First-principles data

HSE06+D3 run on monoclinic CaClI [#12], +3% uniaxial strain along [001] finished: mean transverse strain = -0.641 %
r²SCAN run on trigonal ordered Cd0.75Hg0.25S0.5Te0.5 [#156], -1% uniaxial strain along [0001] finished: mean transverse strain = 0.313 %
r²SCAN run on tetragonal NaLaVO4 [#129], -1.5% uniaxial strain along [001] (remark: not the ground state) finished: mean transverse strain = 0.548 %
HSE06 run on ZnTe [P6422], +2.25% uniaxial strain along [0001] finished: mean transverse strain = -0.684 %
r²SCAN run on In3AlAs2Sb2 [P3m1], +1% uniaxial strain along [0001] finished: mean transverse strain = -0.218 %
rev-vdW-DF2 run on hexagonal molybdenum ditelluride, +1.5% uniaxial strain along [1-100] finished: mean transverse strain = -0.326 %
HSE06 run on tetragonal BeZnGe2As4 [#82], +0.5% uniaxial strain along [110] finished: mean transverse strain = -0.102 %
HSE06 run on MgHgSn2P4 [I-4], +1.6% uniaxial strain along [001] finished: mean transverse strain = -0.562 %